Q: What does r2SCAN+rVV10 give for a freestanding (010)-oriented antipolar Pbca ZrO<sub>2</sub> thin film with a thickness of 6 cation layers (indexing cell 10.1 Å × 5.3 Å × 5.1 Å, O-to-NH substitution density of 2 per 51 Å² per side) (remark: not checked against measurements)?
A: The surface energy (mean of both faces, relative to the crystal and free NH3 and H2O at 0 K) is 2.63 J m-2, the excess energy over the bulk monoclinic (P21/c) polymorph and free NH<sub>3</sub> and H<sub>2</sub>O molecules at 0 K is 721.9 meV per cation, the energy of the parent bulk crystal relative to the bulk monoclinic (P21/c) phase is 21.0 meV per cation and the reaction energy relative to the bare film per O replaced by NH, with NH<sub>3</sub> consumed and H<sub>2</sub>O released (negative if favorable) is 1.049 eV.

Task: estimate the r2SCAN on r2SCAN+rVV10 geometries result for a vacuum-separated HfO<sub>2</sub> (001) slab containing 6 cation layers and constructed from the monoclinic structure (space group P21/c) (after adsorption of 3 H<sub>2</sub>O per 26 Å² on each of the two surfaces) (remark: the same calculation in r2SCAN+rVV10 missed its lab check).
Answer: surface energy (mean of both faces, relative to the crystal and free H2O at 0 K) -0.48 J m-2 and [E(slab + n H<sub>2</sub>O) − E(bare slab) − n E(H<sub>2</sub>O)]/n -1.234 eV

Q: What does one-shot HSE06 on r2SCAN+rVV10 orbitals and geometries give for a free-standing (100) film of 6 cation layers cut from non-polar orthorhombic (Pbcn) Hf0.5Zr0.5O2 (indexed on a 4.9 × 5.7 × 5.2 Å cell, Hf and Zr in alternate planes, bare) (remark: not checked against measurements)?
A: The surface energy (mean of both faces) is 1.89 J m-2, the relative energy ΔE referenced to monoclinic P21/c bulk is 664.2 meV per cation and the energy of the parent bulk crystal relative to the bulk monoclinic (P21/c) phase is 82.2 meV per cation.